First-principles data

According to DFT-LDA, B-α cesium tin triiodide (+2% uniaxial strain along [001]) has a computed smallest direct gap of 0.328 eV.

At the DFT-LDA level, carbon (C) in R-3m (-2% biaxial strain in the (0001) plane) shows a lowest optical phonon at the zone centre (negative if imaginary) of 29.88 cm⁻¹.